| Formula | Space group | Case | Functional | Remark | Result |
|---|---|---|---|---|---|
| ZnTi8Sb2 | P-1 | neutral Zn_Ti (site 1 of 4), 33-atom supercell, referenced to the pure elements | PBEsol | doubtful: it relaxed to a cell whose proportions differ from the given one's by over 8% | E_f 0.20 eV |
| TaSn2 | I4/mcm | (101) surface, 4.3 Å film | rVV10 | doubtful: the cells may differ in a second way, such as a distortion that only some of them made, so their differences needn't come from the stated change | work function φ 4.46 eV |
| alpha-MoB2 | - | Sb_Mo, 1/18 substitution | LDA | - | density of states within about 0.4 eV of the Fermi energy 0.472 states/eV per atom |
| Sc3SeS2 | Immm | - | HISS | - | density of states within about 0.4 eV of the Fermi energy 0.421 states/eV per atom |